| crystal | symmetry | expt. | method | result |
|---|---|---|---|---|
| Ba2Mg4Zn3Al | P-4m2, No. 115 | - | DFT (r2SCAN) | mean Bader basin volume (Ba) 30.3 Å³; mean Bader basin volume (Mg) 11.1 Å³; mean Bader basin volume (Zn) 40.6 Å³; mean Bader basin volume (Al) 40.0 Å³ |
| LiZnNiF6 | P42nm, No. 102 | - | r2SCAN+U | field gradient Vzz (Li) -0.101 ×10²¹ V/m²; field gradient's asymmetry (Li) 0.44; quadrupole coupling size (Li) 0.097 MHz; highest NQR line (Li) 0.050 MHz; field gradient Vzz (Zn) -3.51 ×10²¹ V/m²; field gradient's asymmetry (Zn) 0.47 |
| beta-Si3N4 | P63/m | Si3N4 (amorphous): electron mass = 0.5 m_e (film, approximate value) | DFT (r2SCAN) | mean electron effective mass 0.51 m_e |
| CaZn(AsO4)F | C2/c | - | DFT (r2SCAN) | density 4.44 g/cm³ |
| AgZn11Ga17 | Cm, No. 8 | - | DFT (r2SCAN) | electrons per atom (filled shells, Ag 4d) 9.7; band centre from the Fermi level (filled shells, Ag 4d) -5.71 eV; electrons per atom (filled shells, Zn 3d) 9.9; band centre from the Fermi level (filled shells, Zn 3d) -7.85 eV; electrons per atom (filled shells, Ga 4s) 1.4; band centre from the Fermi level (filled shells, Ga 4s) -5.77 eV |
| Ca6Al2NF | Fm-3m, No. 225 | - | DFT (r2SCAN) | mean Bader charge (Ca) 1.31 e; mean Bader charge (Al) -2.43 e; mean Bader charge (N) -2.04 e; mean Bader charge (F) -0.94 e |
| LaYRhPt | Amm2, No. 38 | - | DFT (r2SCAN) | field gradient Vzz (Rh) -7.09 ×10²¹ V/m²; field gradient's asymmetry (Rh) 0.65 |
| K4BiPu3O12 | P-1, No. 2 | - | r2SCAN+U | largest spin moment within a sphere 2.72 μB |
| LaPd2Ge2 | P4/nmm, No. 129 | - | DFT (r2SCAN) | unscreened plasma energy of free electrons 4.59 eV; least unscreened plasma energy over polarisations 3.01 eV; lowest plasmon 12.90 eV; plasmonic quality −ε1/ε2 at 633 nm 0.27; sunlight absorbed by an opaque piece 40 %; daylight through a 10 nm film 36 % |
| Y2Ni4IrGa3 | P-4m2, No. 115 | - | DFT (r2SCAN) | mean Bader basin volume (Y) 14.9 Å³; mean Bader basin volume (Ni) 15.2 Å³; mean Bader basin volume (Ir) 21.4 Å³; mean Bader basin volume (Ga) 15.5 Å³ |
| BaAl2 | P6/mmm, No. 191 | - | DFT (r2SCAN) | formation energy -0.26 eV/atom |
| CsLiTeBr6 | P312, No. 149 | - | r2SCAN+rVV10 | distance to the next valence band 0.35 eV |
| Na3LaBi2S6 | C2/m, No. 12 | - | DFT (r2SCAN) | mean Bader charge (Na) 0.87 e; mean Bader charge (La) 1.92 e; mean Bader charge (Bi) 1.38 e; mean Bader charge (S) -1.21 e |
| Rb3Bi2Br3Cl6 | P321, No. 150 | - | r2SCAN+rVV10 | electron mass (in the ab plane) 0.94 m_e; electron mass (along c) 0.64 m_e |
| La5Tc2O12 | C2/m, No. 12 | - | DFT (r2SCAN) | formation energy -3.08 eV/atom |
| Rb2ThTeO6 | Fm-3m, No. 225 | - | DFT (r2SCAN) | formation energy -2.34 eV/atom |